C₁₄H₁₈Cl₂N₂O₂ [P1̄] was studied in r2SCAN+rVV10, where its E_f equals -0.25 eV per atom. GaLaNNi₂ [Cmcm] was studied in r2SCAN meta-GGA, where its E_f equals -0.70 eV per atom. Within r2SCAN meta-GGA, AlPd₂Zn [Fm3̄m] is found to have an E_f of -0.75 eV per atom. Within r2SCAN meta-GGA, As₂CoHf₆ [P6̄2m] is found to have an E_f of -0.71 eV per atom. Within r2SCAN meta-GGA, CuGa₂Y [Cmcm] is found to have an E_f of -0.56 eV per atom. Within r2SCAN meta-GGA, CrNb₃Se₆ [P1] is found to have an E_f of -0.94 eV per atom. Within r2SCAN meta-GGA, B₂Co₅Mg₂Ni [P4/mbm] is found to have an E_f of -0.04 eV per atom. Within r2SCAN meta-GGA, Ho₃In₅ [Cmcm] is found to have an E_f of -0.59 eV per atom. CaMnSe₂ [P3̄m1] was studied in r2SCAN meta-GGA, where its E_f equals -1.55 eV per atom. CsGeS₄Sm [P2₁2₁2₁] was studied in r2SCAN+rVV10, where its E_f equals -1.52 eV per atom. Within r2SCAN meta-GGA, C₂CdHgO₆ [C2/c] is found to have an E_f of -1.24 eV per atom. Within r2SCAN meta-GGA, ScIr3B2 [P6/mmm] is found to have an E_f of -0.69 eV per atom. C₅Ti₈ [R3̄m] was studied in r2SCAN meta-GGA, where its E_f equals -0.81 eV per atom. Within r2SCAN meta-GGA, La4Mg3In [R-3m] is found to have an E_f of -0.26 eV per atom. CaMg₄Zn₂ [P4₂/mnm] was studied in r2SCAN meta-GGA, where its E_f equals -0.12 eV per atom. K₂O₄PdPt [Amm2] was studied in r2SCAN meta-GGA, where its E_f equals -1.03 eV per atom. Sr2Pd6SiP [R-3m] was studied in r2SCAN meta-GGA, where its E_f equals -0.79 eV per atom. Within r2SCAN+rVV10, SeSiTe [C2/m] is found to have an E_f of -0.18 eV per atom. Within r2SCAN+rVV10, Au₂BiSn [R3m] is found to have an E_f of 0.00 eV per atom. Within r2SCAN meta-GGA, Sr2Sn3Ge [Pmm2] is found to have an E_f of -0.48 eV per atom. Within r2SCAN+rVV10, LiRb₃S₂ [Ibam] is found to have an E_f of -1.25 eV per atom. Within r2SCAN meta-GGA, InCr3Se3 [P63/m] is found to have an E_f of -0.53 eV per atom. Within r2SCAN+rVV10, C₁₆H₁₅N₃S₂ [P1̄] is found to have an E_f of 0.03 eV per atom. Within r2SCAN meta-GGA, Fe₄Rh₁₅Ru [P4/mmm] is found to have an E_f of -0.08 eV per atom. Within r2SCAN+rVV10, C8H8Br2 [P21/c] is found to have an E_f of -0.06 eV per atom. Within r2SCAN meta-GGA, TaTcIrAl [F-43m] is found to have an E_f of -0.83 eV per atom. Within r2SCAN meta-GGA, Cs₂O₁₂PaW₃ [R3̄m] is found to have an E_f of -2.65 eV per atom. BaO₈TaV₂ [P1] was studied in r2SCAN+U, where its E_f equals -2.85 eV per atom. Br₈Hg₂RbTi [P1̄] was studied in r2SCAN+U+rVV10, where its E_f equals -1.06 eV per atom. Ba3Ag11 [Immm] was studied in r2SCAN meta-GGA, where its E_f equals -0.18 eV per atom. Within r2SCAN meta-GGA, Cr₂Se₂Te [Immm] is found to have an E_f of -0.59 eV per atom. Ba₅Ca₄ [I4/mmm] was studied in r2SCAN meta-GGA, where its E_f equals 0.02 eV per atom.